Calculated properties

1. a-InGaZnO (In:Ga:Zn = 2:1:3), O atom (bonded to 3 In and 1 Ga; 3.00 Å from the defect) at an O vacancy holding one H (charge -1; as H on metal; the missing O was bonded to 1 Ga and 3 Zn; nearest metals Ga at 1.8 Å, Zn at 1.9 Å, Zn at 2.5 Å, Zn at 2.9 Å and Zn at 3.3 Å): HSE06 on r2SCAN geometries (remark: such values missed their lab check; a learned potential made the glass; it may ionize in a larger cell; metals trap two of the electrons, and in HSE06 such forms are almost never as stable as charge +1; the sign means little, as η is near 1) ¹⁷O quadrupole coupling C_Q (eQV_zz/h) 2.00 MHz
2. FeSi-type RuSi [P2_13], Pd interstitial defect: DD-RSH-CAM (remark: this charge state isn't settled) nearest-neighbor Pd-Si distance (charge state +1) 2.14 Å, nearest-neighbor Pd-Si distance (charge state -2) 2.14 Å
3. hydroxylated β-Ga2O3(010), with 5.8 terminal OH and 5.8 bridging OH per nm², reaction O-GaMe2* + O → O-GaOMe* + Me (ligand's substitution by a radical; following O-H* + GaMe3 → O-GaMe2* + CH4; the grafted Ga is bonded to one O and one OH of the surface), 1.37 nm² cell: r2SCAN+rVV10 (remark: not checked against measurements; a lower path may exist) surface reaction barrier from the adsorbed reactant, E_act 0.38 eV, relative energy of the transition state (zero = separated reactants) -0.19 eV, reverse activation energy from the adsorbed products 1.89 eV
4. Rh [Fm-3m], cleavage through a sheet of S on Rh sites in the (111) plane, 4.0 S per nm² or 1 per 4 primitive cells of the plane, neutral cell, cut between atomic planes 2.19 Å apart, with S on the relaxed surface after cleaving: r2SCAN (remark: r2SCAN probably overstates the clean faces' magnetism) work function φ (of the face with S) 4.79 eV